| Compound | System | Theory | Remark | Segregation energy of indium relative to the middle of the film, negative if favourable [eV per In] |
|---|---|---|---|---|
| free-standing (101) slab of tetragonal (P42/nmc) ZrO2 with 6 cation layers | indexed on a 3.6 × 3.6 × 5.2 Å cell, bare, doped with 2 In for Zr and 1 O vacancy per 45 Å² cell, dopants in the outermost cation layer | r2SCAN+rVV10 | this method missed its lab check; the doped film is only metastable with the dopants in the middle; includes a rearrangement of a face with the dopants in the middle | -0.578 |